Computed values

r²SCAN gives B migration by the interstitial mechanism in VC (Fm-3m) (at the highest saddle for diffusion in three dimensions, B next to 2 C) (remark: run without spin, though r2SCAN would give the crystal moments) a lower vibrational energy ħω of B perpendicular to the migration path (host atoms fixed) of 116 meV and an upper local-mode energy ħω_⊥ of boron transverse to the path (frozen host) of 148 meV.